Calculated properties

In2 Ni9 Sn1 (space group P4/mmm) by r2SCAN -> Sn 5s electron count per atom (filled states) 1.5, occupied Sn 5s band centre relative to EF -8.51 eV, Sn 5p electron count per atom (filled states) 2.9, occupied Sn 5p band centre relative to EF -4.56 eV
Cu1 La6 Se5 (space group C2/m) by r2SCAN+rVV10 -> mean Bader charge on lanthanum atoms 1.52 e, mean Bader charge on copper atoms -1.68 e, mean Bader charge on selenium atoms -1.48 e
Ag2 Ba1 Mg1 O8 V2 (space group P-3) by r2SCAN -> bulk modulus B 92 GPa
Ge2 Ru3 V2 (space group R3m) by r2SCAN shifted to the HSE06 gap -> n⊥c (λ = 589 nm) 6.97, c-axis refractive index at 589 nm 6.56
C2 Si1 Ta4 Zn1 (space group P-6m2) by r2SCAN -> density of states at the Fermi level with spin-orbit coupling 0.32 per eV per atom, E_coh with spin-orbit coupling 6.92 eV atom⁻¹
Cu1 Pd6 Pt2 (space group C2/m) by r2SCAN -> unscreened Drude plasma energy 5.60 eV, minimum unscreened plasma energy over polarizations 4.97 eV, lowest plasmon excitation energy 22.17 eV, plasmonic FOM (−Re ε/Im ε) at 633 nm 1.1, opaque-surface solar absorptance α_sol 22 %, visible transmittance T_vis at a film thickness of 10 nm 25 %
B2 Cr2 Mn1 (space group P4/mbm) by r2SCAN -> nearest-neighbour spacing d(B–B) 1.79 Å, minimum Cr–B interatomic distance 2.20 Å, minimum Mn–B interatomic distance 2.23 Å
Mn1 S6 Ta2 (space group P-1) by r2SCAN+rVV10 -> electric field gradient Vzz at Mn 1.70 ×10²¹ V/m², asymmetry parameter η of the Mn EFG tensor 0.91, absolute value of eQV_zz/h at the manganese nucleus 13.6 MHz, max. NQR freq. (Mn) 3.65 MHz, electric field gradient Vzz at Ta -8.67 ×10²¹ V/m², asymmetry parameter η of the Ta EFG tensor 0.84
C4H2KN3O (space group P21/c) by r2SCAN+rVV10 -> bulk modulus B 21 GPa
Br2 Cu1 (space group C2/m) by r2SCAN+rVV10 -> VB1–VB2 splitting in the spin channel of the VBM 0.09 eV
P1 Si1 Ti4 (space group P4/mcc) by r2SCAN -> Re(ε) at 633 nm 1.1, imaginary permittivity ε″ at 633 nm 22
Ir1 La2 O2 P2 Rh1 (space group P-4m2) by r2SCAN -> interband ε2 at 3 eV 7.9, interband ε2 at 5 eV 4.6